Simulation summary

r2SCAN meta-GGA gives Mg₂PtAl₃ (No. 194) a L* value of 84, a CIELAB a* (+ red, − green) of -2, a CIE b* of 0.00 and a CIELAB chroma C* of 2. r2SCAN meta-GGA gives iron disilicide (FeSi₂) (No. 12) a L* value of 75, a CIELAB a* (+ red, − green) of 0.00, a CIE b* of -1 and a CIELAB chroma C* of 1. r2SCAN meta-GGA gives Ag₂Au₉Al₄ (No. 164) a L* value of 90, a CIELAB a* (+ red, − green) of -3, a CIE b* of 10 and a CIELAB chroma C* of 11. r2SCAN meta-GGA predicts that La₂Ga₃ (No. 63) has a L* value of 76, a CIELAB a* (+ red, − green) of -2, a CIE b* of 3 and a CIELAB chroma C* of 4. r2SCAN meta-GGA gives Ba2Mg4SnGe3 (P-4m2) a L* value of 72, a CIELAB a* (+ red, − green) of -2, a CIE b* of -9 and a CIELAB chroma C* of 9. r2SCAN meta-GGA gives TaNb₂Ru (No. 123) a L* value of 81, a CIELAB a* (+ red, − green) of 1, a CIE b* of 2 and a CIELAB chroma C* of 2. r2SCAN meta-GGA predicts that Hf2Rh5Sb (Pbam) has a L* value of 78, a CIELAB a* (+ red, − green) of 0.00, a CIE b* of 1 and a CIELAB chroma C* of 1. r2SCAN meta-GGA predicts that Sr₂NiCu₃Ge₄ (No. 115) has a L* value of 79, a CIELAB a* (+ red, − green) of 1, a CIE b* of 20 and a CIELAB chroma C* of 20. r2SCAN meta-GGA predicts that Sc₂RuGa₂ (No. 12) has a L* value of 77, a CIELAB a* (+ red, − green) of 2, a CIE b* of 4 and a CIELAB chroma C* of 5. r2SCAN meta-GGA gives Sc₂Ni₂Zn₃ (No. 12) a L* value of 77, a CIELAB a* (+ red, − green) of 3, a CIE b* of 1 and a CIELAB chroma C* of 3. r2SCAN meta-GGA predicts that Ag₃Au₂Ge (No. 74) has a L* value of 84, a CIELAB a* (+ red, − green) of 0.00, a CIE b* of 3 and a CIELAB chroma C* of 3. r2SCAN meta-GGA gives La₂PdPt₄Zn₃ (No. 115) a L* value of 77, a CIELAB a* (+ red, − green) of 1, a CIE b* of 3 and a CIELAB chroma C* of 3. r2SCAN meta-GGA gives Hf₂ZrZn (No. 99) a L* value of 81, a CIELAB a* (+ red, − green) of -3, a CIE b* of 14 and a CIELAB chroma C* of 14. r2SCAN meta-GGA gives LaPdPt₂ (No. 166) a L* value of 81, a CIELAB a* (+ red, − green) of 1, a CIE b* of 4 and a CIELAB chroma C* of 4. r2SCAN meta-GGA predicts that ScZr₂NiAu₂Al₃ (No. 38) has a L* value of 77, a CIELAB a* (+ red, − green) of 1, a CIE b* of 1 and a CIELAB chroma C* of 2. r2SCAN meta-GGA gives CaNi₆Ga₄ (No. 187) a L* value of 80, a CIELAB a* (+ red, − green) of -2, a CIE b* of 8 and a CIELAB chroma C* of 8. r2SCAN meta-GGA gives In9Ga2Sn (P4/mmm) a L* value of 96, a CIELAB a* (+ red, − green) of 0.00, a CIE b* of 0.00 and a CIELAB chroma C* of 0.00. r2SCAN meta-GGA predicts that ErRhIn (No. 189) has a L* value of 74, a CIELAB a* (+ red, − green) of 3, a CIE b* of -6 and a CIELAB chroma C* of 7. r2SCAN meta-GGA gives MnCoRuAl (No. 216) a L* value of 78, a CIELAB a* (+ red, − green) of 0.00, a CIE b* of 0.00 and a CIELAB chroma C* of 0.00. r2SCAN meta-GGA predicts that Mg₂Zr₂GaAl (No. 187) has a L* value of 76, a CIELAB a* (+ red, − green) of 1, a CIE b* of -1 and a CIELAB chroma C* of 1. r2SCAN meta-GGA predicts that Au₃AlSn (No. 12) has a L* value of 88, a CIELAB a* (+ red, − green) of -1, a CIE b* of 5 and a CIELAB chroma C* of 5. r2SCAN meta-GGA gives Pd3AuSb6Te2 (R-3) a L* value of 82, a CIELAB a* (+ red, − green) of 0.00, a CIE b* of 1 and a CIELAB chroma C* of 1. r2SCAN+rVV10 gives SbTe₃ (No. 12) a L* value of 97, a CIELAB a* (+ red, − green) of 0.00, a CIE b* of 1 and a CIELAB chroma C* of 1. r2SCAN meta-GGA gives CaY₂Zr₃N₆ (No. 12) a L* value of 33, a CIELAB a* (+ red, − green) of 28, a CIE b* of -28 and a CIELAB chroma C* of 39.